First-principles data

* Hf-site co-substituted SrHfO3 perovskite (1 Mg + 1 W, 8-f.u. cell), lowest arrangement found, stress-free, space group P-1, pseudocubic axes a ≤ b ≤ c: PBEsol on r2SCAN+rVV10 geometries (remark: not checked against measurements) mean Born dynamical charge of strontium in the a direction 2.54 e, average Sr Born charge Z* parallel to b 2.55 e, avg. Sr Born effective charge (BEC, cc component) 2.52 e, mean Born dynamical charge of hafnium in the a direction 5.69 e, average Hf Born charge Z* parallel to b 5.69 e, avg. Hf Born effective charge (BEC, cc component) 5.74 e
* Zr-doped Sr4Ti3O10 (Ruddlesden-Popper phase, 2 Ti replaced per 2 formula units), lowest arrangement found, stress-free, space group P21/c, the ideal Ruddlesden-Popper cell's axes a ≤ b: PBEsol on r2SCAN+rVV10 geometries (remark: not checked against measurements; the Ruddlesden-Popper cell can't hold tilts that may lower it) mean Born dynamical charge of strontium in the a direction 2.43 e, average Sr Born charge Z* parallel to b 2.43 e, avg. Sr Born effective charge (BEC, cc component) 2.70 e, mean Born dynamical charge of titanium in the a direction 6.81 e, average Ti Born charge Z* parallel to b 6.81 e, avg. Ti Born effective charge (BEC, cc component) 5.78 e